GaAl2P3 (space group I-4m2), under an applied pressure of 2 GPa; HSE; computed energy gap 2.2 eV
BaZnOS (space group P63mc); r²SCAN; static k value 12